compound; space group; system; functional; remark; result
Cu1 Ni1; Pmmn; (012) face, Cu1 Ni1-terminated, with Cu1 Ni1 beneath; DFT-r2SCAN; -; specific surface energy 1.83 J/m2
F1 Mg1 Sb1 Sr1; P4/nmm; (100) face, F1 Mg1 Sb1 Sr1-terminated, with F1 Mg1 Sb1 Sr1 beneath, from the bulk band edges; DFT-HSE06; -; conduction band minimum below the vacuum level 2.39 eV
α-quartz silicon dioxide; -; defect pair of magnesium on the silicon site and fluorine on the oxygen site; DFT-HSE06; -; "pair binding energy (energy released on pairing) for EF = Ev + Eg/2 4.15 eV; pair binding energy (energy released on pairing) for n-type limit, EF = Ec -1.06 eV"
Cu3 Ni1; Pm-3m; dilute limit of Pd doping; DFT-r2SCAN; it replaces Ni; "heat of solution ΔH_sol at the solubility limit 0.03 eV; volume change ΔV 5.3 Å³ per solute atom"
GeSiS4; I-4; Si vacancy, in the growth that favours it most; r2SCAN with HSE06 band edges; further charges may be stable; energy of defect formation with the Fermi level at the gap centre 1.87 eV
HfZrO4; Pc; Al on Hf's site next to Sr on Hf's site, an ordered alloy; DFT-r2SCAN; the host may rearrange around Al_Hf–Sr_Hf(0); pair binding energy (energy released on pairing) for Al_Hf[0] + Sr_Hf[0] → (Al_Hf–Sr_Hf)[0] 1.23 eV
C7H9Cl4Hg2NO; P-1; (100) face, H-terminated, with Cl, O, H, Cl, C, H and HgC3H3 beneath, from the bulk band edges; r2SCAN+rVV10; -; ionization energy 7.49 eV
Cu2 In2 Ni1 Pd1 Zr2; P-4m2; (001) face, terminated by half a layer of PdCu, with ZrIn beneath; DFT-r2SCAN; -; vacuum work function 4.29 eV
Be1 Cd3 Te4; I-42m; antisite tellurium on the cadmium sublattice, site 2a at 0 0 0; DFT-HSE06; further charges may be stable; "(2+/+) double donor level above the valence band 0.01 eV; (2+/+) double donor level below the conduction band 2.06 eV; (+/0) donor level above the valence band 0.37 eV; (+/0) donor level below the conduction band 1.70 eV; (0/2-) transition level above the valence band 1.47 eV; (0/2-) transition level below the conduction band 0.60 eV"
K2NiF4-type strontium orthostannate; I4/mmm; antisite tin on the strontium sublattice, in the growth that favours it most; r2SCAN with HSE06 band edges; further charges may be stable; energy of defect formation with the Fermi level at the gap centre 1.66 eV
Ba1 F4 Mo1 O1; Pbcm; (001) face, terminated by half a layer of O, with F beneath, from the bulk band edges; r2SCAN+U; -; conduction band minimum below the vacuum level 4.62 eV
Bi1 Fe1 Ir1 O6; P-31c; (10-12) face, O-terminated, with O, O and O beneath; DFT-r2SCAN; -; "local moment on the iridium atoms nearest the surface 0.62 μ_B; local moment on the iron atoms nearest the surface 3.52 μ_B"
Pd(SeO3)2; P21/c; (010) surface, ending in O over O, Se, O and Pd, from the bulk band edges; DFT-HSE06; -; ionization energy 10.58 eV
Hg1 Se3 Zn2; Cc; vanadium on the zinc site, site 4a at 0.0 0.42 0.0, in the growth that favours it most; r2SCAN+rVV10 with HSE06 band edges; further charges may be stable; energy of defect formation with the Fermi level at the gap centre 0.77 eV
Hf7 O16 Ti1; P-1; (01-1) face, terminated by 2 O, with 2 O and HfTiO2 beneath; DFT-r2SCAN; -; theoretical E_gap at the surface 3.30 eV
B2 Bi1 F1 O4; P32; bismuth vacancy, in the growth that favours it most; r2SCAN with HSE06 band edges; further charges may be stable; "formation energy in the +2 charge state with the Fermi level at the valence band maximum 2.29 eV; formation energy in the +1 charge state with the Fermi level at the valence band maximum 3.31 eV; formation energy in the 0 charge state with the Fermi level at the valence band maximum 4.92 eV; formation energy in the -1 charge state with the Fermi level at the valence band maximum 6.72 eV; formation energy in the -2 charge state with the Fermi level at the valence band maximum 8.34 eV; formation energy in the -3 charge state with the Fermi level at the valence band maximum 10.64 eV"
cubic indium(III) oxide; -; defect pair of tungsten on the indium site and silicon on the indium site; DFT-HSE06; shallow levels aren't counted; only stable charge state 4 e
cadmium diarsenide (CdAs2); I4122; tellurium on the arsenic site; DFT-HSE06; further charges may be stable; "(+/0) donor level above the valence band 0.93 eV; (+/0) donor level below the conduction band 0.00 eV"
Cd2 Se1 Te1; P-4m2; selenium vacancy; r2SCAN+rVV10 with HSE06 band edges; further charges may be stable; "(2+/0) transition level above the valence band 0.83 eV; (2+/0) transition level below the conduction band 0.52 eV"
Be1 Ge1 P2; I-42d; beryllium vacancy; r2SCAN with HSE06 band edges; further charges may be stable; "number of unpaired electrons in the +2 charge state 0.00; number of unpaired electrons in the +1 charge state 1; number of unpaired electrons in the -1 charge state 1; number of unpaired electrons in the -2 charge state 0.00"
PF5; I4/m; (110) surface, ending in F over F and PF, from the bulk band edges; r2SCAN+rVV10; -; conduction band minimum below the vacuum level 3.18 eV
Ir1 La4 O7; C2/m; (30-2) face, terminated by 2 O (out of La2IrO7), with La, La2IrO5 (out of La2IrO7) and La beneath; DFT-r2SCAN; -; specific surface energy 1.07 J/m2
Li3Zn2SbO6; C2/m; Zn on Sb's site; r2SCAN with HSE06 band edges; further charges may be stable; "(2-/3-) triple acceptor level above the valence band 2.21 eV; (2-/3-) triple acceptor level below the conduction band 2.33 eV"
Bi6 O8 S1; R-3; (01-12) face, BiO-terminated, with O beneath, from the bulk band edges; DFT-r2SCAN; -; conduction band minimum below the vacuum level 2.43 eV